Calculated properties

At the PBEsol level, TaNb3Co12 in Pmm2 (-1.2% uniaxial strain along [010]) shows a unit cell dimension a of 4.113 Å, a b of 5.046 Å, a cell length c of 8.883 Å, a mass per unit volume of 10.51 g/cm^3, a mean nearest-neighbor separation of 2.440 Å and a minimum distance from Ta to its nearest neighbors of 2.524 Å.
At the PBEsol level, Lu2Pt8GaSb in R3m, #160 (5 GPa) shows a unit cell dimension a of 5.244 Å, a cell length c of 25.88 Å, a mass per unit volume of 16.99 g/cm^3, a mean nearest-neighbor separation of 2.712 Å, a minimum distance from Ga to its nearest neighbors of 2.758 Å and a maximum distance from Ga to its first-shell neighbors of 2.758 Å.